[GGA-PBEsol] monoclinic Hf3CdHg2Ga6 in C2/m: volume = 17.8 Å³ per atom
[r²SCAN] Ga2CrAlO6 in R3: volume = 9.4 Å³ per atom
[r²SCAN] tetragonal BaCoSi in P4/nmm: volume = 25.9 Å³ per atom
[r²SCAN] orthorhombic Mg2Cd2HgTe5 in Imm2, (100) surface, 6.9 Å thick film: electron affinity = 3.52 eV
[r²SCAN] orthorhombic Sr3Bi2O in Cmcm, (110) surface, 3.8 Å thick film: surface energy = 0.59 J/m²
[HISS] tetragonal Zr2Ni2GeSb in I-42d: calculated band gap = 0.00 eV
[LDA] monoclinic InAl4PAs4 in Cm, Se(P) center, on 1 of 5 sublattice sites: calculated widest gap near the Fermi level = 1.301 eV, calculated gap between filled and empty levels = 0.000 eV
[HSE06+D3(BJ)] rhombohedral Hf3TiS8 in R-3m, Nb(Hf) center, on 1 of 12 sublattice sites (remark: doubtful): net spin moment of the cell = 0.500 μB, largest spin moment on one atom = 0.135 μB
[BEEF-vdW] ScZr2N3, (10-10) surface slab, approx. thickness: 11 Å, orientation: {211} (parent cubic basis), substitution: O for outermost N: work function = 3.89 eV
[rVV10] trigonal YSb4Te7 in P-3m1, neutral H(i) center, 36-atom cell, μi = μi(pure element): formation energy = 0.22 eV
[GGA-PBEsol] monoclinic FeTeO3F in P21/c, (001) surface, 12.3 Å thick film (remark: not the ground state): net magnetic moment = 0.79 μB per atom
[MACE-MPA-0 (machine-learned potential)] 6H-BaRuO3 in P63/mmc, Sr substituting for Ba (site 1 of 2), 1 in 6: substitution energy = 0.02 eV
[r²SCAN] monoclinic K2PbHfSe4 in P2/m, neutral Va(Hf) center, 32-atom cell, μi = μi(pure element): formation energy = 6.74 eV
[sX-LDA] orthorhombic Mo2S3Te in Pmc21, atomically thin sheet, 1L (remark: doubtful): ionization potential = 6.47 eV
[HSE] tetragonal Rh4CoGa5 in P4/mmm: net magnetic moment = 0.13 μB per atom
[r²SCAN] tetragonal W2Ir9Pd in P4/mmm, Ni(Pd) center, on 1 of 4 sublattice sites: substitution energy = -0.12 eV
[r²SCAN+D4] NaMgSb in P4/nmm, (001) surface, 7.6 Å film (remark: doubtful: it includes the strain energy of another functional's geometry): surface energy = 0.29 J/m²
[HISS] monoclinic Ba3NF3 in P21/m, (010) surface, 4.0 Å thick film: electron affinity = 0.96 eV
[HSE06+D3(BJ)] W2MoS5Te in P3m1, neutral S vacancy (site 3 of 5), 36-atom cell: calculated gap between filled and empty levels = 0.150 eV, net spin moment of the cell = 0.000 μB, largest spin moment on one atom = 0.000 μB
[GGA-PBEsol] orthorhombic Ba3Sr in Cmcm, (001) surface, 13.7 Å thick film: surface energy = 0.38 J/m²
[BEEF-vdW] CaSe2O5 in C2/c, (001) surface, 5.4 Å film: electron affinity = 2.79 eV
[r²SCAN+SOC] AuZn5 in P21/m, (001) surface, 11.3 Å film: work function = 4.61 eV
[GGA-PBEsol] LaCoO3 in Pnma, (001) surface, 5.4 Å film: surface energy = 1.20 J/m²
[BLYP] tetragonal IrRhCoAl3 in P4mm, Pt(Ir) center, on 1 of 4 sublattice sites (remark: doubtful: it includes the strain energy of another functional's geometry): substitution energy = 0.27 eV
[LDA] hexagonal ScZnIn in P-62m, (10-10) surface, 19.7 Å thick film: work function = 3.73 eV
[HSE06+D3(BJ)] monoclinic Hf2NbTe6 in C2/m, atomically thin sheet, 1L: density of states within about 0.2 eV of the Fermi level = 0.370 states/eV per atom
[optB86b-vdW] cubic CrPt7 in Fm-3m, Fe(Pt) center (next to 12 Pt), 3.57% Fe doping: density of states within about 0.4 eV of the Fermi level = 1.214 states/eV per atom, spin polarisation near the Fermi level = 27.00 %, net spin moment of the cell = 16.95 μB, largest spin moment on one atom = 3.110 μB
[GGA-PBEsol] tetragonal YSi3 in I4/mmm, Ta(Y) center (site 1 of 2), on 1 of 8 sublattice sites: density of states within about 0.4 eV of the Fermi level = 0.393 states/eV per atom
[LDA] SrSiO3 in P-1, Na substituting for Sr (site 3 of 3), 1 in 6 (remark: doubtful: it includes the strain energy of another functional's geometry): substitution energy = 5.29 eV
[r²SCAN] monoclinic Pt7NiSi8 in Pm, Fe(Pt) center (site 7 of 7), on 1 of 14 sublattice sites: density of states within about 0.4 eV of the Fermi level = 0.236 states/eV per atom
[PET-OMat-S (machine-learned potential)] orthorhombic Nb6Mo5Pt in Immm: bulk modulus = 213 GPa
[r²SCAN] tetragonal Fe2Pt9Au in P4/mmm, Ni(Pt) center (site 3 of 4), on 1 of 36 sublattice sites: substitution energy = -0.07 eV